Computed values

Q: What does r2SCAN+D4 give for the (11-20) surface of Ca2LuSbO6 (R-3) (11.4 Å thick film)?
A: The theoretical smallest valence-to-conduction band gap at the same k-point is 2.981 eV.

Q: What does r²SCAN give for the (0 1 0) surface of SrMg5In2 (Immm) (13.0 Å thick film)?
A: The electronic density of states near the Fermi level (within about 0.2 eV) is 0.464 states/eV per atom.

Task: estimate the OFR2 result for Ta substituting for Sc in ScPtGa (Pnma) (1 in 8) (remark: doubtful: it includes the strain energy of another functional's geometry).
Answer: energy of substitution 2.00 eV

Q: What does r2SCAN+D3(BJ) give for the (0 1 0) surface of Ag5In4 (P-1) (9.1 Å thick film)?
A: The electronic density of states near the Fermi level (within about 0.2 eV) is 0.347 states/eV per atom.

Q: What does GGA-PBEsol give for CaY2O4 (Fd-3m)?
A: The VRH shear modulus G is 48.61 GPa, the aggregate Young's modulus Y (VRH) is 128.5 GPa, the C11 is 165.9 GPa, the C12 is 97.02 GPa, the C44 is 61.25 GPa and the Poisson's ratio (Voigt–Reuss–Hill average) is 0.322.

Task: estimate the vdW-DF-C09 result for a neutral Sn vacancy (3-fold site) in Sn4Bi2P (R-3m) (28-atom supercell, referenced to the pure elements) (remark: doubtful: it includes the strain energy of another functional's geometry).
Answer: defect formation enthalpy ΔHf 1.18 eV

Q: What does HSE give for the (110) surface of ScHfGe4 (Amm2) (8.0 Å film) (remark: doubtful: it includes the strain energy of another functional's geometry)?
A: The γ_surf is 1.33 J m⁻².

Q: What does r2SCAN+SOC give for a neutral Zr vacancy in HfZrCS (R3m) (supercell size: 28 atoms)?
A: The electronic density of states near the Fermi level (within about 0.4 eV) is 0.253 states/eV per atom.